Crystal & System & Method & Remark & Mean absolute nuclear quadrupole coupling constant C_Q of indium-115 across 13 sites where that atom is indium [MHz] & min. absolute ¹¹⁵In QCC (C_Q, 13 In sites) [MHz] & Largest ¹¹⁵In NMR quadrupolar coupling magnitude C_Q among 13 sites where the atom in question is indium [MHz] & ¹¹⁵In C_Q magnitude std. dev. (1σ, 13 In sites) [MHz] & Size of the quadrupole coupling C_Q of ¹¹⁵In (mean over the 5 sites where it's bonded to 4 O and 1 H) [MHz] & Size of the quadrupole coupling C_Q of ¹¹⁵In (mean over the 6 sites where it's bonded to 5 O and 1 H) [MHz] \\
\hline
InGaZnO4 (amorphous) & nearest metal to an H on metal at an O vacancy holding one H (charge -1; with two electrons trapped on metals) & LAK on r2SCAN geometries & such values missed their lab check, which had only other elements; a learned potential made the glass; most sites may ionize in a larger cell; some sites include a lasting rearrangement of the glass; most sites are probably less stable than at charge +1 & 284 & 92 & 410 & 87 & 276 & 251 \\